DFT results

When Si3Ge5 [P-43m] is calculated with GFN1-xTB (tight binding), the aggregate shear-wave velocity V_S is 3.080 km s⁻¹ and the Θ_D (elastic) is 357.2 K.

When CsK3Cl4 [Im-3m] is calculated with PBE, the aggregate shear-wave velocity V_S is 1.799 km s⁻¹ and the Θ_D (elastic) is 190.2 K.

When Ga5P3As2 [R3m] is calculated with PBEsol, the aggregate shear-wave velocity V_S is 3.248 km s⁻¹ and the Θ_D (elastic) is 388.2 K.

We ran vdW-DF2 on AuCu2Al [Pmmm] (remark: doubtful: it relaxed to a cell whose proportions differ from the given one's by over 8%) and found that its aggregate shear-wave velocity V_S is 1.491 km s⁻¹ and its Θ_D (elastic) is 201.3 K.

We ran SevenNet-0 (machine-learned potential) on ZnCd3Se4O12 [P-1] and found that its aggregate shear-wave velocity V_S is 2.043 km s⁻¹ and its Θ_D (elastic) is 285.0 K.

When MgZn3Si4O12 [C2] is calculated with SevenNet-0 (machine-learned potential), the aggregate shear-wave velocity V_S is 3.153 km s⁻¹ and the Θ_D (elastic) is 434.8 K.

When FeCo3Ni4B4 [Amm2] is calculated with PET-OMat-S (machine-learned potential), the aggregate shear-wave velocity V_S is 3.684 km s⁻¹ and the Θ_D (elastic) is 596.5 K.

We ran PBEsol on K2Mg2SbAs [Imma] and found that its aggregate shear-wave velocity V_S is 2.300 km s⁻¹ and its Θ_D (elastic) is 246.9 K.

When Sc3In3Y2N8 [Pm] is calculated with PET-OMat-S (machine-learned potential), the aggregate shear-wave velocity V_S is 4.109 km s⁻¹ and the Θ_D (elastic) is 577.7 K.

When Rh3Co2Ru7 [P-62m] is calculated with SevenNet-0 (machine-learned potential), the aggregate shear-wave velocity V_S is 2.005 km s⁻¹ and the Θ_D (elastic) is 282.9 K.

We ran SevenNet-l3i5 (machine-learned potential) on FeRu [C2/m] and found that its aggregate shear-wave velocity V_S is 3.052 km s⁻¹ and its Θ_D (elastic) is 442.5 K.

When Co3Au [Pm-3m] is calculated with PET-OMat-S (machine-learned potential), the aggregate shear-wave velocity V_S is 2.671 km s⁻¹ and the Θ_D (elastic) is 380.7 K.